Computed values

We ran r2SCAN on SrNi2B2 (space group Cmcm) and found that its CIELAB lightness L* is 71, its a* is -6, its colour coordinate b* is 1 and its CIELAB chroma is 6.